Calculated properties

Task: estimate the PBEsol+SOC result for Au3Mg4 in I4/mmm (+1.2% biaxial strain in the (110) plane).
Answer: density of states within about 0.2 eV of the Fermi level 0.329 states/eV per atom

Q: What does PBEsol give for tetragonal chromium monoboride?
A: The density of states within about 0.2 eV of the Fermi level is 0.529 states/eV per atom.

Q: What does HISS give for LaHgGa in P63/mmc?
A: The density of states within about 0.2 eV of the Fermi level is 0.460 states/eV per atom.

Task: estimate the HSE06 result for WCo₃Si₄ in R3.
Answer: density of states within about 0.2 eV of the Fermi level 0.270 states/eV per atom

Task: estimate the MN15-L result for 1T-ZrTe2 in P-3m1 (-1.6% uniaxial strain along [1-100]).
Answer: density of states within about 0.2 eV of the Fermi level 0.265 states/eV per atom and mean Fermi velocity 4.458 10⁵ m/s

Task: estimate the r2SCAN result for Ti₃Sn in Pmmn (-1% uniaxial strain along [001]).
Answer: density of states within about 0.2 eV of the Fermi level 1.050 states/eV per atom, energy relative to the unstrained cell 1.163 meV/atom and uniaxial stress, positive in tension -1.825 GPa

Q: What does HSE06 give for Sr₂AuAl in R3m (on the lattice of Sr2RhAl)?
A: The density of states within about 0.2 eV of the Fermi level is 0.822 states/eV per atom and the mean Fermi velocity is 4.138 10⁵ m/s.

Q: What does r²SCAN+SOC give for Ca3Zn3Cd in Imm2?
A: The density of states within about 0.2 eV of the Fermi level is 0.682 states/eV per atom.

Task: estimate the SCAN+rVV10 result for Fe2P-type Pt₂Ge.
Answer: density of states within about 0.2 eV of the Fermi level 0.206 states/eV per atom

Task: estimate the WC result for Cu₅Ge in C2/m.
Answer: density of states within about 0.2 eV of the Fermi level 0.295 states/eV per atom

Q: What does r2SCAN give for Ca2In in Cmcm (at 3 GPa)?
A: The density of states within about 0.2 eV of the Fermi level is 0.653 states/eV per atom.

Task: estimate the LDA result for Rh₃Co in Pm-3m (+1.5% uniaxial strain along [110]).
Answer: density of states within about 0.2 eV of the Fermi level 1.604 states/eV per atom, mean Fermi velocity 3.808 10⁵ m/s, largest spin moment on one atom 0.001 μB and spin polarisation near the Fermi level 5.29 %